Calculated properties

1. amorphous-phase Si4O5N2, reaction Si-N + HCl → Si-Cl + H-N of one molecule with one Si-N bond, at one 1.84 Å bond picked for a low product, with the attacked Si bonded to 3 O and 1 N, and the leaving N to 3 Si at angles of 110° and 142° to the bond, with the molecule beside it, before it reacts: r2SCAN+rVV10 (remark: a learned potential made the glass) distance between the attacked Si and the leaving N 1.96 Å, d(Si–Cl) between the attacked atom and the Cl from the molecule 2.44 Å, distance d(Cl–H) between the molecule's Cl and the H being transferred 1.30 Å, N···H distance (leaving atom to transferred atom) 2.89 Å